Q: What does AM05 give for intermetallic AuAg6 (space group R-3m, no. 166)?
A: The density of states within about 0.2 eV of the Fermi level is 0.283 states/eV per atom.

Q: What does DFT-r2SCAN give for barium zirconium titanium oxide (Ba4Zr3TiO12) (space group P4/mmm, no. 123) (at p = 4 GPa)?
A: The change in volume is -2.260 %.

Task: estimate the DFT (LDA) result for Al3B3N4As2 (space group P3m1, no. 156) (-1% (0001) biaxial strain).
Answer: density of states within about 0.4 eV of the Fermi level 0.097 states/eV per atom

Task: estimate the B3LYP result for potassium aluminum selenide (KAlSe2) (space group I4/mcm, no. 140) (under biaxial strain of +2.4% in the (001) plane, other dimensions fixed).
Answer: onset of strong absorption (10 per μm) 5.063 eV, reflectance at 589 nm 13.29 %, refractive index at 589 nm 2.147, extinction coefficient at 589 nm 0.000, refractive index at 193 nm 3.022 and extinction coefficient at 193 nm 1.663

Q: What does DFT-PBEsol give for intermetallic Pt3Ni3Zn2 (space group Pmmm, no. 47)?
A: The density of states within about 0.2 eV of the Fermi level is 0.952 states/eV per atom, the spin polarisation near the Fermi level is -14.06 %, the shear modulus (Hill average) is 75.82 GPa, the Young's modulus (Hill average) is 203.7 GPa, the largest spin moment on one atom is 0.489 μB and the Poisson's ratio (Hill average) is 0.343.

Task: estimate the MACE-MPA-0 (machine-learned potential) result for intermetallic NbIr2Rh (space group Cmcm, no. 63).
Answer: shear modulus (Hill average) 151.4 GPa, Young's modulus (Hill average) 393.5 GPa, Poisson's ratio (Hill average) 0.300, longitudinal speed of sound in a polycrystal 5.740 km/s, transverse speed of sound in a polycrystal 3.069 km/s and elastic Debye temperature 413.9 K

Q: What does WC give for In3AlP3As (space group P3m1)?
A: The theoretical smallest direct gap is 0.511 eV.

Task: estimate the MACE-MPA-0 (machine-learned potential) result for NaLiTlPO4 (space group I-4).
Answer: shear modulus (Hill average) 17.99 GPa, Young's modulus (Hill average) 48.46 GPa, elastic constant C11 92.03 GPa, elastic constant C12 40.16 GPa, elastic constant C13 40.71 GPa and elastic constant C33 59.88 GPa